1. K$_{3}$RbMgAs$_{2}$ (potassium rubidium magnesium arsenide) in R3m: DFT (r2SCAN) minimum optical phonon frequency ω$_{min}$ at the Γ point (imaginary modes negative) 37.41 cm^-1
2. ZnIn2S2Se2 in P1, at 2 GPa: DFT (PBEsol) minimum optical phonon frequency ω$_{min}$ at the Γ point (imaginary modes negative) 70.88 cm^-1
3. Sn2Si3Ge5 in R3m, +1.5% shear strain between [0001] and [1-100]: PET-OMAD-S (machine-learned potential) minimum optical phonon frequency ω$_{min}$ at the Γ point (imaginary modes negative) 31.16 cm^-1
4. LaSbS$_{2}$F$_{2}$ in Pmn2$_{1}$, (001)-plane biaxial strain: +0.75%: DFT (PBEsol) minimum optical phonon frequency ω$_{min}$ at the Γ point (imaginary modes negative) -48.30 cm^-1, mean electronic dielectric constant ε$_{∞}$ 7.074, n$_{avg}$ (long-wavelength limit, mean over directions) 2.660
5. Ba-Hg-Zn-Ga compound BaHgZn$_{2}$Ga in Imm2, at p = 2 GPa: DFT (r2SCAN) minimum optical phonon frequency ω$_{min}$ at the Γ point (imaginary modes negative) 48.58 cm^-1
6. FeVF$_{6}$ (iron vanadium fluoride) in Fm-3m: PET-OMat-S (machine-learned potential) (remark: not the ground state) minimum optical phonon frequency ω$_{min}$ at the Γ point (imaginary modes negative) -57.84 cm^-1
7. ordered CrIn$_{0.5}$Ga$_{0.5}$O$_{3}$ in Pm, at the lattice parameters of Mo$_{2}$InGaO$_{6}$: DFT (r2SCAN) (remark: doubtful: the cells may differ in a second way, such as a distortion that only some of them made, so their differences needn't come from the stated change) minimum optical phonon frequency ω$_{min}$ at the Γ point (imaginary modes negative) 67.86 cm^-1
8. Ca$_{2}$CdTeO$_{6}$ in R3: DFT (PBEsol) minimum optical phonon frequency ω$_{min}$ at the Γ point (imaginary modes negative) 120.6 cm^-1, mean electronic dielectric constant ε$_{∞}$ 4.230, n$_{avg}$ (long-wavelength limit, mean over directions) 2.057, birefringence (n$_{e}$ − n$_{o}$) -0.020
9. Zr-Ta-Ru compound ZrTaRu$_{2}$ in Fm-3m: hybrid DFT (HSE06) minimum optical phonon frequency ω$_{min}$ at the Γ point (imaginary modes negative) 149.6 cm^-1
10. ScC$_{3}$O$_{6}$H$_{3}$ in R3m, at the lattice parameters of YC$_{3}$O$_{6}$H$_{3}$: DFT (PBEsol) minimum optical phonon frequency ω$_{min}$ at the Γ point (imaginary modes negative) 134.3 cm^-1, mean electronic dielectric constant ε$_{∞}$ 3.510, n$_{avg}$ (long-wavelength limit, mean over directions) 1.874, birefringence (n$_{e}$ − n$_{o}$) -0.110
11. TaCuAl in Imma: DFT (PBEsol) minimum optical phonon frequency ω$_{min}$ at the Γ point (imaginary modes negative) 113.3 cm^-1
12. Nb2Fe in I4/mcm: DFT (LDA) minimum optical phonon frequency ω$_{min}$ at the Γ point (imaginary modes negative) 114.6 cm^-1
13. In2Al2PAs3 in R3m, +2.25% shear strain between [1-100] and [11-20]: PET-OMat-S+D3(BJ) (machine-learned potential) minimum optical phonon frequency ω$_{min}$ at the Γ point (imaginary modes negative) 37.98 cm^-1
14. tetragonal AgInSe$_{2}$: PET-OMAD-S (machine-learned potential) minimum optical phonon frequency ω$_{min}$ at the Γ point (imaginary modes negative) 23.46 cm^-1
15. La-Pd-Zn compound LaPd$_{4}$Zn in Cmmm: HISS minimum optical phonon frequency ω$_{min}$ at the Γ point (imaginary modes negative) 52.44 cm^-1
16. Sc-Ti-Ru-Fe compound ScTiRuFe in F-43m, at the lattice parameters of ScZrRuFe: DFT (PBEsol) minimum optical phonon frequency ω$_{min}$ at the Γ point (imaginary modes negative) 163.0 cm^-1